formula	space group	case	method	result
TaMoVCrC2	Pm	2 + 2 superlattice	r2SCAN	theoretical density 9.552 g/cc; mean nearest-neighbor separation 2.041 angstrom; a 5.136 angstrom; b-axis length 2.954 angstrom; lattice parameter c 9.273 angstrom; lattice angle β of the conventional cell 93.80 °
monoclinic USbAsO6	Cm	1/1 SL	MACE-MPA-0+D3(BJ) (machine-learned potential)	volume 15 Å^3/atom
anti-CdI2-type Ti2O	P-3m1	-	BEEF-vdW	N(E) within ~0.4 eV of EF 0.423 states/eV per atom
orthorhombic AlGaS2Te	Pmm2	2/2 SL	TASK	hole effective mass mh* harmonically averaged over directions 2.196 mₑ; 50th-percentile optical transition energy 7.149 eV